crystal, system, functional, remark, core-level Mo 3d binding-energy shift (relative to the same atom without the defect) [eV], initial-state part of the Mo 3d shift (relative to the same atom without the defect) [eV], final-state (screening) part of the Mo 3d shift (relative to the same atom without the defect) [eV]
amorphous SiO2 on monolayer MoS2, Mo atom (bonded to 1 F at 2.19 Å and 5 S at 2.37 to 2.38 Å; bonded to the added F; 3.0 Å into the monolayer MoS2 from the other interface) at an S vacancy with added 2 F (charge +2; 1.2 Å into the monolayer MoS2 from the interface) in a stack, PBEsol ΔSCF on HSE06+D3(BJ) geometries, atoms' shifts narrowly missed their lab check; one small model of the interface; a final state kept from drawing electrons into an empty level, 1.15, 1.25, -0.10